First-principles data

PBEsol on HSE06 geometries predicts that the model's 99 Si atoms bonded to four Si in the Si in a stack of (001)Si/SiO₂ structure (model no. 4) (remark: atoms' shifts narrowly missed their lab check; one small model of the interface; the frozen core made Si's shifts 12% too large in test molecules) has a ⟨ΔE_B⟩ of Si 2p (initial state, zero at the mean line inside the Si) of -0.04 eV, a min ΔE_B(Si 2p, initial state) relative to the Si interior mean of -0.62 eV and a maximum initial-state Si 2p core-level shift relative to the mean line inside the Si of 0.30 eV.